bare ZnS(110) of the F4̄3m zinc-blende polymorph, etch step *ZnBr + HBr(g) → *ZnBr-Br + H (on 1 S), where Br is shared with Zn (HBr splitting its H-Br bond; once the site has reacted with 1 HBr), 1.22 nm² supercell
functional: r²SCAN+rVV10
remark: the saddle covers only a later part of the step
Bader charge of the reacting Zn atom at the transition state: 1.01 e
Bader charge of the reacting S atom at the transition state: -0.48 e
Bader charge of the reacting Br atom at the transition state: -0.62 e
Bader charge of the reacting H atom at the transition state: 0.06 e